Calculated properties

loss of one H atom from adsorbed CH2CCHCH to the Rh(111) surface, leaving CH2CCHC* and H* by rev-vdW-DF2 (remark: not checked against measurements) → energy of reaction with all species adsorbed separately -0.04 eV
clean TiN(100), reaction MeSO3H → O3SMe* + H* (by O-H scission, with the H going to the surface's N; MeSO3H = methanesulfonic acid), 1.16 nm² cell by r2SCAN+rVV10 (remark: not checked against measurements; its electronic state is in doubt) → reaction energy from the separated reactants to the adsorbed products -2.48 eV
SiH3OC(CH3)(CHC(CH3)(O))* → acac* + SiH3* on Mo(321), acac: acetylacetonate by RPBE//rev-vdW-DF2 (remark: not checked against measurements; a lower, chelated state may have been missed) → energy of reaction with all species adsorbed separately -1.18 eV
clean Pt(111), reaction hexyne → C6H9* + H* (by C-H scission; hexyne = 3-hexyne), 1.07 nm² cell by r2SCAN+rVV10 (remark: not checked against measurements; its electronic state is in doubt) → reaction energy to the adsorbed products relative to the separated reactants (annealed surface) -3.31 eV
the reaction C6H6* + O* → cyclo[CCHCHCHCHCH]* + OH* on Ru(0001) by RPBE//rev-vdW-DF2 (remark: not checked against measurements) → energy of reaction with all species adsorbed separately 1.01 eV
splitting of surface-bound SiHN(C(CH3)(NCH3))(CH3) into surface-bound SiN(C(CH3)(NCH3))(CH3) and one hydrogen adatom on the (111) face of iridium by r2SCAN+rVV10//rev-vdW-DF2 (remark: not checked against measurements) → energy of reaction with all species adsorbed separately 0.02 eV
reaction H2* → 2 H* on Si-terminated CoSi2(111) precovered with 16.1 Si per nm², 1.12 nm² cell by RPBE//rev-vdW-DF2 (remark: not checked against measurements) → energy of reaction with all species adsorbed separately -0.63 eV
the reaction CH3CCC(CH3)O* → CH3CCCCH3* + O* on Al/Rh-terminated RhAl(110) by RPBE//rev-vdW-DF2 (remark: not checked against measurements) → energy of reaction with all species adsorbed separately 0.40 eV
clean Si(001)-2×1 with rebonded SB steps, reaction GeH4(g) → GeH3* + H* (dissociative adsorption) at two neighbouring rebonded atoms at a step's foot (bare Si and bare Si), 4.73 nm² cell by r2SCAN+rVV10 (remark: not checked against measurements; a structure isn't fully relaxed; the steps were kept buckled, though a level form with spins is lower in some methods) → reaction energy relative to the separated reactants -2.57 eV
bare Cu(111), reaction [C4H8S]H* + RuO4 → [C4H8S]ORuO2(OH)* at a full inhibitor layer of butanethiol (bound by BuSH → C4H9S* + ½ H2; 6.1 per nm²), 1.48 nm² cell by optB88-vdW//r2SCAN+rVV10 (remark: not checked against measurements) → reaction energy from the separated reactants to the adsorbed products -1.06 eV
TiI2* + H* → TiI* + HI* on Al-terminated Al3Ti(110) by rev-vdW-DF2 (remark: this method puts whole depositions too far uphill) → energy of reaction with all species adsorbed separately 2.00 eV
a-HfO2 with a surface OH coverage of 6.7 per nm², reaction O-H* + HfCl4 → O-HfCl3* + HCl at a full inhibitor layer of hexanethiol (bound by HexSH + OH* → C6H13S* + H2O; 4.2 per nm²), less one molecule per cell,, 1.19 nm² cell by HSE06-D3(BJ)//r2SCAN+rVV10 (remark: not checked against measurements; one patch of a glass that a learned potential made) → reaction energy from the separated reactants to the adsorbed products -1.56 eV
the reaction CH3OH* → CH2OH* + H* on Ni/Si-terminated NiSi(111) by r2SCAN+rVV10//rev-vdW-DF2 (remark: not checked against measurements) → energy of reaction with all species adsorbed separately -0.48 eV
methylated amorphous SiO2 (a model of SiOCH), with 2.8 Si-CH3 and 1.4 OH per nm², reaction APTES → C9H22NO3Si* + H* (by N-H scission, opening one of the surface's Si-O bonds; APTES = (3-aminopropyl)triethoxysilane), 1.45 nm² cell by rev-vdW-DF2//r2SCAN+rVV10 (remark: not checked against measurements; one patch of a glass that a learned potential made; the slab may have a lower form) → reaction energy from the separated reactants to the adsorbed products -0.65 eV
N,N'-dimethylacetamidinate (Me-amd) dissociation Al(Me-amd)(C2H5)2* → Al(C2H5)2* + Me-amd* on Al/Ir-terminated IrAl(110), Me-amd: N,N'-dimethylacetamidinate by RPBE//rev-vdW-DF2 (remark: this method puts whole depositions too far uphill) → energy of reaction with all species adsorbed separately -0.29 eV
elementary step SiCl2N(CH3)2* + * → SiClN(CH3)2* + Cl* on tetragonal MoSi2(112) with Si termination by rev-vdW-DF2 (remark: not checked against measurements) → energy of reaction with all species adsorbed separately -0.08 eV
the reaction CHNH* → CNH* + H* on Co(0001) by RPBE//rev-vdW-DF2 (remark: not checked against measurements) → energy of reaction with all species adsorbed separately -0.10 eV
clean Si0.5Ge0.5(100)-p(2×2) with buckled dimers, reaction GeH4 → GeH3* + H*, 1.22 nm² cell by optB88-vdW//r2SCAN+rVV10 (remark: not checked against measurements; one random arrangement of the alloy) → reaction energy from the separated reactants to the adsorbed products -1.59 eV
amorphous Si3N4 with 4.3 NH2 and 4.3 NH per nm², reaction APTES → SiC9H23NO3* (in which the surface's N-Si bond parts; APTES = (3-aminopropyl)triethoxysilane), 1.16 nm² cell by optB88-vdW//r2SCAN+rVV10 (remark: not checked against measurements; its edge-sharing tetrahedra may be unusually reactive; one patch of a glass that a learned potential made; other bonds change too; the slab has a lower form) → reaction energy to the adsorbed products relative to the separated reactants (annealed surface) -1.79 eV
clean Si(001)-2×1, reaction N (adatom) + Si (top layer) → N (top layer) + Si (adatom) (an adatom's exchange into the top layer), 2.36 nm² cell by r2SCAN+rVV10 (remark: not checked against measurements; a bare dimer is flat rather than buckled in some state) → energy change of the reaction 0.76 eV, reaction energy to the product, at the best site found 0.36 eV
Ni(CH3N(CH2)CH2CH2N(CH3)CH3)Cl2* → NiCl2* + CH3N(CH2)CH2CH2N(CH3)CH3* on the Al/Ni-terminated NiAl(110) surface by rev-vdW-DF2 (remark: this method puts whole depositions too far uphill) → energy of reaction with all species adsorbed separately -0.17 eV
the reaction Al(C2H5)2I* → Al(C2H5)I* + C2H5* on Al-terminated Al3Ta(110) by rev-vdW-DF2 (remark: this method puts whole depositions too far uphill) → energy of reaction with all species adsorbed separately 0.21 eV
Si27C18O45H54 model of organosilicate glass (SiCOH) with a methyl-to-silicon ratio of 2:3, reaction Si-CH3 + CH3OH → Si-OCH3 + CH4 of one molecule with one Si-CH3 bond, at one 1.83 Å bond picked for a low transition state, with the attacked Si bonded to 3 O and 1 C, and the leaving C to 3 H and 1 Si at angles of 111°, 111° and 111° to the bond by r2SCAN on r2SCAN+rVV10 geometries (remark: the same calculation in r2SCAN+rVV10 missed its lab check on reaction energies; the glass is a bond-switching model) → reaction energy ΔE (from the isolated molecule and bare glass, byproduct released as gas, negative if favorable) -1.17 eV
Ta(NH)F4* dissociation into TaF4* + NH* on the nitrogen-terminated (10-11) surface of ε-TaN by r2SCAN+rVV10//rev-vdW-DF2 (remark: this method puts whole depositions too far uphill) → energy of reaction with all species adsorbed separately -0.41 eV